Calculated properties

We ran DFT-HSE06 on near-interface N vacancy in SiO2/GaN(1-100) (0.6 Å into the GaN from interface 2, at a site bonded to 3 Ga + 1 Si) (remark: one site in one model; a metastable level; the defect moves or rebonds away from this site; includes a wider rearrangement of the stack; not converged with the cell's size; this method missed its lab check) and found that its thermodynamic charge-state transition energy (+2/+1) measured from the valence band top of amorphous SiO2 is 2.29 eV and its (+2/+1) charge transition level below the CBM of amorphous SiO2 is 5.18 eV.
When a near-interface O vacancy in the nitrided SiO2/4H-SiC system on the polar (0001) and (000-1) faces (1.5 Å into the amorphous SiO2 from interface 2, the C face, (000-1), of 4H-SiC against nitrided SiO2, at a site bonded to 2 Si) is calculated with DFT-HSE06 (remark: one site in one model; a metastable level; this method missed its lab check), the thermodynamic charge-state transition energy (+1/0) measured from the valence band top of amorphous SiO2 is 2.75 eV and the (+1/0) charge transition level below the CBM of amorphous SiO2 is 4.72 eV.
We ran DFT-HSE06 on an O vacancy near the interface of orthorhombic Hf0.5Zr0.5O2(100) on amorphous SiO2 (0.3 Å into the orthorhombic Hf0.5Zr0.5O2 from interface 2, at a site bonded to 1 Hf + 1 Si + 1 Zr) (remark: one site in one model; a metastable level; the defect moves or rebonds away from this site; this method missed its lab check) and found that its thermodynamic charge-state transition energy (+1/0) measured from the valence band top of amorphous SiO2 is 3.69 eV and its (+1/0) charge transition level below the CBM of amorphous SiO2 is 3.78 eV.
We ran DFT-HSE06 on a Si dangling bond (backed by three O) near the interface of SiO2 on Si(001) under 1.5% biaxial compression (3.3 Å into the amorphous SiO2 from interface 2) (remark: one site in one model; one charge is only metastable; this method missed its lab check) and found that its thermodynamic charge-state transition energy (0/-1) measured from the valence band top of amorphous SiO2 is 5.39 eV and its (0/-1) charge transition level below the CBM of amorphous SiO2 is 2.08 eV.
When an N vacancy near the interface of SiO2 on Si3N4 (3.1 Å into the amorphous Si3N4 from interface 1, at a site bonded to 3 Si) is calculated with DFT-HSE06 (remark: one site in one model; a metastable level; the glass itself may hold the carrier; this method missed its lab check), the thermodynamic charge-state transition energy (+2/+1) measured from the valence band top of amorphous SiO2 is 2.63 eV and the (+2/+1) charge transition level below the CBM of amorphous SiO2 is 4.84 eV.
We ran HSE06+D3(BJ) on an O dangling bond (backed by one Si) near the interface of amorphous SiO2 on monolayer MoS2 (0.5 Å into the amorphous SiO2 from interface 1) (remark: one site in one model; a metastable level; includes a wider rearrangement of the stack; not converged with the cell's size; this method missed its lab check) and found that its thermodynamic charge-state transition energy (0/-1) measured from the valence band top of amorphous SiO2 is 3.48 eV and its (0/-1) charge transition level below the CBM of amorphous SiO2 is 3.99 eV.
We ran DFT-HSE06 on a threefold-coordinated Ge with two Si and one Ge neighbours and an unpaired dangling bond, near SiO2 on relaxed Si0.75Ge0.25(001) (1.4 Å into the Si0.75Ge0.25 from interface 1) (remark: one site in one model; this method failed its lab check on Si and SiC) and found that its thermodynamic charge-state transition energy (0/-1) measured from the valence band top of amorphous SiO2 is 4.95 eV and its (0/-1) charge transition level below the CBM of amorphous SiO2 is 2.52 eV.
When an O vacancy near the interface between monoclinic HfO2(001) and amorphous SiO2, HfO2 on top (2.5 Å into the monoclinic HfO2 from interface 1, at a site bonded to 4 Hf) is calculated with DFT-HSE06 (remark: one site in one model; a metastable level; this method missed its lab check), the thermodynamic charge-state transition energy (+1/0) measured from the valence band top of amorphous SiO2 is 4.01 eV and the (+1/0) charge transition level below the CBM of amorphous SiO2 is 3.46 eV.
When oxygen vacancy near the a-SiO2/a-InGaZnO4 interface (3.3 Å into the amorphous InGaZnO4 from interface 1, at a site bonded to 1 Ga + 1 In + 2 Zn) is calculated with DFT-HSE06 (remark: one site in one model; one charge is only metastable; the glass itself may hold the carrier; includes a wider rearrangement of the stack; not converged with the cell's size; a lower structure may be missing; this method missed its lab check), the thermodynamic charge-state transition energy (+2/0) measured from the valence band top of amorphous SiO2 is 3.25 eV and the (+2/0) charge transition level below the CBM of amorphous SiO2 is 4.22 eV.